DFT results

formula; symmetry; method; calculated smallest direct gap [eV]
Cd2Si2AsP3; No. 5; DD-r²SCANH; 2.001
KGeAs; No. 186; HSEsol; 0.822